Simulation summary

With r2SCAN, at 0 K, by one route, we obtain for Ba2Bi2O5 in No. 14 a spontaneous polarisation of 0 μC/cm².
With r2SCAN, at 0 K, by one route, we obtain for Pb4ZrTi3O12 in I4mm a spontaneous polarisation of 100.3 μC/cm².
With r2SCAN, at 0 K, by one route, we obtain for Mg2Zr5O12 in No. 1 a spontaneous polarisation of 39.9 μC/cm².